Calculated properties

Compound  Case  Theory  Remark  +2/+1 trap level above the valence band edge of amorphous La2O3 [eV]
oxygen vacancy near the a-La2O3/a-SiO2 interface  in the amorphous La2O3, 0.5 Å away from interface 1  hybrid DFT (HSE06)  one site in one model; the defect moves or rebonds away from this site; a lower state of another sort isn't counted; a lower structure may be missing; this method missed its lab check  1.53